## rhombohedral CsCd4As3 [#166]
r2SCAN+rVV10 results
mean Bader charge on cesium atoms: 0.73 e
mean Bader charge on cadmium atoms: 0.51 e
mean Bader charge on arsenic atoms: -0.93 e